DFT results

InGaSb₂(001) (P-4m2) [zincblende (100)] grown on Te(10-10) (P3₁21) | r2SCAN+rVV10 | ideal work of separation: 0.44 J/m^2 | closest atomic contact across the interface: 2.86 Å | dipole-induced potential shift at the interface: -0.18 eV
F-43m GaSb(110) on R-3m RbNdS2(10-14) | r2SCAN+rVV10 | ideal work of separation: 0.40 J/m^2 | closest atomic contact across the interface: 2.40 Å | dipole-induced potential shift at the interface: 1.10 eV
Mo₅Si₃(100) (I4/mcm) grown on MgCu₂(100) (Fd-3m) | r2SCAN+rVV10 | ideal work of separation: 3.26 J/m^2 | closest atomic contact across the interface: 2.18 Å | Φ(Mo₅Si₃) − Φ(MgCu₂): -0.10 eV
Mo(110) coating on ZnO(10−10) | r2SCAN+rVV10 (remark: this method failed a lab check: a work of adhesion's change between two substrates) | ideal work of separation: 2.30 J/m^2 | metal–substrate work of adhesion W_a (not exceeding 2σ_metal): 2.30 J/m^2 | wetting angle θ: 109 °
La₂O₃(0001) (P-3m1) grown on CaSb₂O₆(11-20) (P-31m) | r2SCAN+rVV10 | ideal work of separation: 1.76 J/m^2 | closest atomic contact across the interface: 1.95 Å | dipole-induced potential shift at the interface: -1.73 eV
LaZn(111) (Pm-3m) grown on Al₂O₃(01-12) (R-3c) | r2SCAN+rVV10 (remark: this method failed a lab check: work of separation) | ideal work of separation: 1.49 J/m^2
I-42d CuInTe2(110) on F-43m AlSb(110) | r2SCAN+rVV10 | work of separation W_sep: 1.21 J/m^2 | minimum atom–atom separation across the interface: 2.53 Å | dipole-induced energy shift at the interface: -0.04 eV
ZnTe(110) (F-43m) grown on GdAlO₃(001) (Pnma) | r2SCAN+rVV10 | ideal work of separation: 0.72 J/m^2 | closest atomic contact across the interface: 1.96 Å | dipole-induced potential shift at the interface: 0.45 eV
SnF₄(001) (I4/mmm) grown on ThOSe(001) (P4/nmm) | r2SCAN+rVV10 | ideal work of separation: 0.66 J/m^2 | closest atomic contact across the interface: 2.57 Å | dipole-induced potential shift at the interface: 0.67 eV
Al(111) coating on corundum-structured Al₂O₃(11−20) | r2SCAN+rVV10 (remark: this method failed a lab check: a work of adhesion's change between two substrates) | ideal work of separation: 1.07 J/m^2 | metal–substrate work of adhesion W_a (not exceeding 2σ_metal): 1.07 J/m^2 | wetting angle θ: 88 ° [expt.: Al on Al2O3: work of adhesion 0.95 J/m² (liquid metal, sessile drop)]
SrSe(100) (Fm-3m) grown on Na₂Te(111) (Fm-3m) | r2SCAN+rVV10 | ideal work of separation: 0.46 J/m^2 | closest atomic contact across the interface: 2.82 Å | dipole-induced potential shift at the interface: 0.29 eV
Rh(111) coating on KCl(110) | r2SCAN+rVV10 (remark: this method failed a lab check: a work of adhesion's change between two substrates) | ideal work of separation: 0.58 J/m^2 | metal–substrate work of adhesion W_a (not exceeding 2σ_metal): 0.58 J/m^2 | wetting angle θ: 142 °
YSi₂(11-20) (P6/mmm) grown on Pb₃O₄(110) (Pbam) | r2SCAN+rVV10 (remark: this method failed a lab check: work of separation) | ideal work of separation: 1.30 J/m^2
P6/mmm TaB2(10-11) on P4/mmm TiAlN2(001) [rock salt (100)] | r2SCAN+rVV10 | ideal work of separation: 2.65 J/m^2 | closest atomic contact across the interface: 2.23 Å | Φ(TaB₂) − Φ(TiAlN₂): 2.87 eV
GdScO₃(110) (Pnma) grown on SrCu₂O₂(100) (I4₁/amd) | r2SCAN+rVV10 | ideal work of separation: 1.57 J/m^2 | closest atomic contact across the interface: 1.89 Å | dipole-induced potential shift at the interface: -0.65 eV
Fm-3m TbTe(100) on Fm-3m TaN(100) | r2SCAN+rVV10 | ideal work of separation: 1.27 J/m^2 | closest atomic contact across the interface: 2.33 Å | Φ(TbTe) − Φ(TaN): 0.18 eV